r2SCAN+rVV10 gives ordered K0.625Na0.375Cl [No. 166] a field gradient Vzz (Na) of 0.198 ×10²¹ V/m², a field gradient's asymmetry (Na) of 0.87, a quadrupole coupling size (Na) of 0.498 MHz and a highest NQR line (Na) of 0.279 MHz.